Simulation summary

MnCoLiAu6 in Cm; SevenNet-0 (machine-learned potential) (remark: without LO-TO splitting); ω_max(Γ) 404 cm⁻¹
trigonal Ga7InSe5S3 in P3m1, under 4.5 GPa; HSE06+D3; relative volume change -10.98 %
Ga7P5Sb2 in R3m, -0.75% biaxial strain in the (10-10) plane; PBEsol; E_strained − E_unstrained 1.057 meV/atom; average in-plane normal stress (+ tensile, − compressive) -0.975 GPa
tetragonal plutonium diselenide in P4/nmm, biaxial ε_∥ = +1%, (001) plane; PBEsol+SOC; total magnetic moment per atom 1.53 μ_B/atom